{"formula": "Zr diffusion along the Rh(111)/Ti-terminated TiN(111) coincidence interface", "case": "commensurate 16:13 interface supercell, rotated 13.9°, TiN strained -0.4%/-0.4%", "xc": "RPBE", "remark": "the same calculation in r2SCAN missed its lab check; an idealized interface; metastable, as the host can rebuild around the defect", "migration energy of the substitutional zirconium–rhodium vacancy complex along [-101] [eV]": 1.70, "migration energy of the substitutional zirconium–rhodium vacancy complex along [1-21] [eV]": 1.70}